Compound  Space group  Case  Theory  Theoretical electronic band gap [eV]
SbB4N5  I-4  on the lattice of AlB4N5  HSE06  0.71
Cr2Pd3Pt5  Pm  spins ferromagnetic  PBEsol  0.00
ordered Ga0.25Al0.75Sb0.25As0.75  P3m1  -  r2SCAN  0.34
Li2CdGeSe2Te2  Aem2  -  r2SCAN  0.00